Simulation summary

In3AsSb2 [P3m1] by rSCAN → near-Fermi-level density of states (DOS, window half-width ≈ 0.2 eV) 0.030 states/eV per atom
Ra2YMoO6 [Fm-3m], biaxially strained by +0.75% in the (001) plane by DFT-LDA → near-Fermi-level density of states (DOS, window half-width ≈ 0.2 eV) 0.364 states/eV per atom
Hf2VNbN4 [P3m1], on the lattice of Hf2TaNbN4 by r²SCAN+rVV10 → near-Fermi-level density of states (DOS, window half-width ≈ 0.2 eV) 0.330 states/eV per atom
Ti4TaPd3 [P4/mmm] by WC → near-Fermi-level density of states (DOS, window half-width ≈ 0.2 eV) 1.157 states/eV per atom
BaIrGe [P4/nmm], biaxially strained by -1.5% in the (001) plane by DFT-LDA → near-Fermi-level density of states (DOS, window half-width ≈ 0.2 eV) 0.766 states/eV per atom
In4NPAs2 [R3m], +1% uniaxial deformation along [1-100] by HISS → near-Fermi-level density of states (DOS, window half-width ≈ 0.2 eV) 0.033 states/eV per atom, strain energy 0.555 meV per atom, axial stress under uniaxial loading (tensile positive) 0.778 GPa
W3VCN [Imm2], biaxially strained by -1.5% in the (010) plane by r²SCAN+rVV10 → near-Fermi-level density of states (DOS, window half-width ≈ 0.2 eV) 0.369 states/eV per atom
NbRh2Pd [P4/mmm] by DFT (PBEsol) → near-Fermi-level density of states (DOS, window half-width ≈ 0.2 eV) 0.743 states/eV per atom, average Fermi velocity 3.462 10⁵ m/s, GH 133.0 GPa, Hill Young's modulus EH 341.6 GPa, elastic modulus C11 392.9 GPa, elastic modulus C12 191.5 GPa
SrCuZn2Ga [Imm2] by HSE06 hybrid DFT → near-Fermi-level density of states (DOS, window half-width ≈ 0.2 eV) 0.429 states/eV per atom, GH 24.24 GPa, Hill Young's modulus EH 63.15 GPa, Poisson's ratio (Hill) 0.302, polycrystalline P-wave velocity 3.849 km s⁻¹, polycrystalline transverse sound velocity 2.049 km s⁻¹
CdHfSb [P4/nmm], at the lattice parameters of ZnHfSb by DFT (PBEsol) → near-Fermi-level density of states (DOS, window half-width ≈ 0.2 eV) 0.358 states/eV per atom
TiMo2Si2C5 [R3m], biaxially strained by -2% in the (0001) plane by r2SCAN meta-GGA → near-Fermi-level density of states (DOS, window half-width ≈ 0.2 eV) 0.424 states/eV per atom, strain energy 12.04 meV per atom, mean in-plane stress (negative in compression) -8.234 GPa
tetrataenite (NiFe), [001], [100] shear strain component = +2.4% by r2SCAN meta-GGA → near-Fermi-level density of states (DOS, window half-width ≈ 0.2 eV) 0.627 states/eV per atom, average Fermi velocity 4.889 10⁵ m/s, spin polarization P close to the Fermi level -53.04 %, maximum local spin moment 2.964 μB, strain energy 2.302 meV per atom, shear stress σs 2.822 GPa [observed: unstrained Fe0.5Ni0.5 (alloy, Fm-3m): ordered moment 2.6 μB (for Fe, neutron diffraction and magnetometry)]
NbVB8 [C2/m], external pressure of 3 GPa by HISS → near-Fermi-level density of states (DOS, window half-width ≈ 0.2 eV) 0.247 states/eV per atom
Ti2P [P-62m] by HSE06 hybrid DFT → near-Fermi-level density of states (DOS, window half-width ≈ 0.2 eV) 0.674 states/eV per atom
SrCu2Sn2 [C2/m], +1% uniaxial deformation along [001] by r²SCAN+D3(BJ) → near-Fermi-level density of states (DOS, window half-width ≈ 0.2 eV) 0.368 states/eV per atom, strain energy 0.623 meV per atom, axial stress under uniaxial loading (tensile positive) 1.003 GPa
Ta2TiN3 [Amm2] by optB86b-vdW → near-Fermi-level density of states (DOS, window half-width ≈ 0.2 eV) 0.512 states/eV per atom